crystal  symmetry  system  functional  remark  result  lab value
rhombohedral NaBrCl2  R-3m  -  vdW-DF-cx  -  hole conductivity effective mass (directional harmonic mean) 1.525 m₀  -
triclinic W2O2I3Br5  P1  -  r²SCAN  doubtful  hole conductivity effective mass (directional harmonic mean) 0.826 m₀  -
monoclinic MnSnNi10  C2/m  -  HSE06  doubtful: the cell isn't fully relaxed  density of states within about 0.4 eV of the Fermi energy 0.265 states/eV per atom; spin polarisation near the Fermi level -17.85 %; largest atomic spin magnetic moment 4.058 μ_B  -
trigonal Zn2SeTe  P3m1  -  HSE06  -  unit-cell edge length a 4.187 Å; c-axis lattice parameter 20.60 Å; theoretical density 5.374 g/cc; average nearest-neighbor distance 2.536 Å; shortest bond length from Zn to its first coordination sphere 2.470 Å; maximum distance from Zn to its first-shell neighbors 2.665 Å  -
tetragonal BaRu2BP  I4mm  -  r2SCAN+D3(BJ)-ATM  -  calculated E_g 0.00 eV  -
rhombohedral Na2CaPbBr6  R3  -  LC-ωPBE+SOC  -  bulk modulus B_0 21 GPa  -
rhombohedral InAl4SbAs4  R3m  -0.5% equibiaxial strain in (11-20)  HSE06  -  calculated minimum vertical band gap 1.367 eV; E_strained − E_unstrained 0.556 meV per atom; average in-plane stress (tensile positive) -0.709 GPa  -
monoclinic Ba2Ag5LaSe5S  Cm  -  SevenNet-0 (machine-learned potential)  -  volume 26.7 A^3/atom  -
Au2P2TeSe3  P1  -  r²SCAN  -  density of states within about 0.2 eV of the Fermi energy 0.136 states/eV per atom  -
rhombohedral Pb5STe4  R-3m  -  LDA  doubtful  m_e* 0.12 m₀  -
monoclinic MgCd3SeTe3  Pm  -  LDA  -  m_e* 0.06 m₀  -
tetragonal Pt5GaP  P4/mmm  -  WC  -  calculated E_g 0.00 eV  -
rhombohedral HgPb3STe3  R3m  -  rev-vdW-DF2  -  hole conductivity effective mass (directional harmonic mean) 0.262 m₀  -
trigonal copper aluminum disulfide  P3m1  -  LDA  -  calculated E_g 0.00 eV  CuAlS2 (chalcopyrite, I-42d): band gap 3.5 eV (direct)
trigonal TiSi2C3  P3m1  -  HSE06  -  calculated minimum vertical band gap 1.853 eV  -
tetragonal rubidium orthovanadate  I-42m  same cell size and shape as K3VO4  r²SCAN  -  lowest Γ-point phonon frequency excluding acoustic modes (imaginary reported as negative) -67.42 1/cm; mean high-frequency relative permittivity 2.721; static refractive index n(0) averaged over directions 1.649; n_e − n_o -0.002  -
rhombohedral ScAlN2  R-3m  +1% equibiaxial strain in (0001)  PBEsol  -  calculated minimum vertical band gap 1.553 eV  -
tetragonal RuCoNiAl3  P4mm  +1% equibiaxial strain in (110)  r²SCAN  -  lattice strain perpendicular to the (110) planes -0.556 %  -
BaAgAu2Ga  I-4m2  -  HSE12  -  density of states within about 0.2 eV of the Fermi energy 0.339 states/eV per atom  -
BaRuAs  P4/nmm  -  r²SCAN  -  density of states within about 0.2 eV of the Fermi energy 0.625 states/eV per atom; Drude plasma energy ħω_p averaged over directions 2.227 eV; bare in-plane plasma frequency ω_p,ab 2.420 eV; Drude ħω_p (c-axis component) 1.779 eV; directionally averaged resistivity–mean free path product 31.89 10⁻¹⁶ Ω m²; basal-plane ρλ 27.58 10⁻¹⁶ Ω m²  -
Cs2Al2As2S  C2/m  at 6 GPa  PET-OMat-S (machine-learned potential)  -  volume 25.9 A^3/atom  -
tetragonal TiAu2  I4/mmm  +0.8% strain applied along the [100] axis  r²SCAN  -  density of states within about 0.2 eV of the Fermi energy 0.454 states/eV per atom; ⟨v_F⟩ 3.314 10⁵ m/s; spin polarisation near the Fermi level 43.57 %; largest atomic spin magnetic moment 0.482 μ_B; E_strained − E_unstrained 0.041 meV per atom; uniaxial stress (+ tensile, − compressive) 0.004 GPa  -
cubic Ir2Si  Fm-3m  -  LDA  -  volume 14.4 A^3/atom  -
monoclinic Al2Ga2SiO8  C2/m  -  MACE-MPA-0 (machine-learned potential)  -  transverse acoustic velocity v_T in polycrystalline form 4.716 km s⁻¹; Debye temperature from elastic wave velocities 719.9 K  -
Cd4SSe3  Pm  -1.6% biaxial strain in the (001) plane  HSE06  -  volume 27.7 A^3/atom  -
CaLaNi2Si4  Amm2  +3% biaxial strain in the (100) plane  PBEsol  -  calculated E_g 0.00 eV  -
monoclinic ZrSn2S2Se4  C2/m  -  rVV10  -  volume 25.9 A^3/atom  -
tetragonal Zn4As2IBr  I-4  -1.6% equibiaxial strain in (100)  PBEsol  -  E_strained − E_unstrained 2.081 meV per atom; average in-plane stress (tensile positive) -0.831 GPa  -
tetragonal Hf2NbIn  P4/mmm  -  PBEsol  -  intrinsic resistivity at 300 K 38.1 μΩ·cm  -
monoclinic Zr3C2  C2/m  same cell size and shape as Ti3C2  HISS+SOC  -  calculated E_g 0.00 eV  -
tetragonal BaAg2Si2  I4/mmm  -  PBEsol  -  stiffness matrix element C33 127.6 GPa; stiffness matrix element C44 54.94 GPa; Voigt-Reuss-Hill Poisson ratio ν_VRH 0.267; longitudinal wave velocity of the polycrystalline aggregate 4.574 km s⁻¹; transverse acoustic velocity v_T in polycrystalline form 2.581 km s⁻¹; Debye temperature from elastic wave velocities 310.5 K  -
rhombohedral TlInBr3  R3  -  r²SCAN  -  hole conductivity effective mass (directional harmonic mean) 1.006 m₀; Hill shear modulus 3.78 GPa; isotropic Young's modulus in the Voigt–Reuss–Hill (VRH) scheme 10.46 GPa; stiffness matrix element C11 25.00 GPa; stiffness matrix element C12 18.49 GPa; stiffness matrix element C13 13.73 GPa  -